Simulation summary

Calculations on NaLiSeO₄ (space group #82) with SevenNet-0 (machine-learned potential) yield an E_f of -1.42 eV atom⁻¹. Calculations on AgHg3BiO6 (space group R-3c) with GGA-PBEsol yield an E_f of -0.47 eV atom⁻¹. With rMS-RPBEl, we obtain for Hf2CN4 (space group P-3m1) (remark: doubtful: it includes the strain energy of another functional's geometry) an E_f of -1.00 eV atom⁻¹. Calculations on Ru₂PdNiSiGe₃ (space group #8) with HSE yield an E_f of -0.49 eV atom⁻¹. With vdW-DF-cx, we obtain for V₂WFe₄Ga (space group #47) (remark: doubtful: it includes the strain energy of another functional's geometry) an E_f of -0.08 eV atom⁻¹. Calculations on Nb₅W₄ (space group #139) with SevenNet-l3i5 (machine-learned potential) yield an E_f of -0.08 eV atom⁻¹. With MACE-MPA-0 (machine-learned potential), we obtain for Pd₃Cu₇ (space group #12) an E_f of -0.11 eV atom⁻¹. Calculations on ordered Mg₀.₄Zn₀.₆Se₀.₄Te₀.₆ (space group #160) with MACE-MPA-0+D3(BJ) (machine-learned potential) yield an E_f of -0.68 eV atom⁻¹. With rVV10, we obtain for a two-dimensional crystal of ordered HfS₀.₅Se₁.₅ (space group #31) (1L) an E_f of -1.28 eV atom⁻¹. With PET-MAD-S 1.6 (machine-learned potential), we obtain for AgPd₅Al₉ (space group #146) an E_f of -0.67 eV atom⁻¹. With r²SCAN, we obtain for ordered HgSn₀.₅Ge₀.₅As₂ (space group #82) an E_f of -0.02 eV atom⁻¹. With GGA-PBEsol, we obtain for TiMnIrSn (space group #216) an E_f of -0.43 eV atom⁻¹.